Simulation summary

## disordered RuO2 layer on Ru(0001), with 3.8 OH per nm² (a model of ruthenium's native oxide) versus amorphous SiO2 with 4.1 OH per nm², initial uptake of tricarbonyl(trimethylenemethane)ruthenium with no inhibitor, precursor at 10 Pa
transition-state theory on r²SCAN+rVV10 (no better than guessing on published processes) results
remark: this method missed its lab check on sticking probabilities; first steps on ideal surfaces, not a film's selectivity; one patch of a glass that a learned potential made; the limits are for a further step that takes 1 s or no time; the reference surface relaxed to a lower form; the slab has a lower form; this approach missed its lab check on selectivity; uptake on oxidised Ru may be too low
lower bound of log10 of the oxidized-Ru-to-SiO2 uptake-rate ratio at 250 °C: 1.2
lower bound of log10 of the oxidized-Ru-to-SiO2 uptake-rate ratio at 350 °C: -1.0
log10 of the oxidized-Ru/SiO2 uptake rate ratio, upper limit, at 250 °C: 4.0
log10 of the oxidized-Ru/SiO2 uptake rate ratio, upper limit, at 350 °C: 5.4